Calculated properties

Our DFT code (LDA) gives WC/HfO2 (2.8 nm)/SiO2 (0.4 nm) with 1 N in the oxygen plane and 3 Pt in the contact plane a gate-source threshold voltage of 0.623 V, a log₁₀ J_g of -8.82 A/cm², a channel charge Q_ch/q of 1.21 10¹²/cm², an effective WF of 4.83 eV and a work of separation (WoS) of 4.27 J m⁻².

VASP (PBE) gives TiC/HfO2 (2.5 nm)/SiO2 (0.7 nm) with 3 N in the oxygen plane and 4 Ga in the contact plane a gate-source threshold voltage of 0.650 V, a log₁₀ J_g of -9.46 A/cm² and an effective WF of 4.86 eV.